BaLaPd2P2 (P-3m1)
functional: optB86b-vdW
volume: 22.4 Å³/atom

Mg₃Sn₃S₄Se₂ (P3m1, No. 156)
functional: PBEsol
elastic constant C33: 111.3 GPa
elastic constant C44: 43.36 GPa
Poisson's ratio (Hill average): 0.293
longitudinal speed of sound in a polycrystal: 4.720 km/s
transverse speed of sound in a polycrystal: 2.556 km/s
elastic Debye temperature: 305.8 K

Rh2Ni2Mg3In (Fmmm)
functional: r2SCAN
formation energy: -0.38 eV/atom

Rh₃Sn (I4/mmm, No. 139)
functional: PBEsol
density of states within about 0.2 eV of the Fermi level: 1.288 states/eV per atom
mean Fermi velocity: 2.080 10⁵ m/s
Drude plasma energy (mean over directions): 4.047 eV
Drude plasma energy (in the basal plane): 4.287 eV
Drude plasma energy (along c): 3.516 eV
resistivity times mean free path, ρλ (mean over directions): 8.649 10⁻¹⁶ Ω m²

CdHgZn₄S₆ (P3m1, No. 156)
functional: PBEsol
formation energy: -0.66 eV/atom

chalcopyrite CuBSe₂ (I-42d, No. 122)
functional: PET-MAD-S 1.6 (machine-learned potential)
volume: 16.9 Å³/atom

K₂RbLaI₆ (R3, No. 146)
functional: r2SCAN
remark: without LO-TO splitting
highest zone-center phonon: 132 cm-1

AgHg₂InTe₂Se₂ (Fmm2, No. 42)
functional: PET-MAD-S 1.6 (machine-learned potential)
transverse speed of sound in a polycrystal: 1.319 km/s
elastic Debye temperature: 139.9 K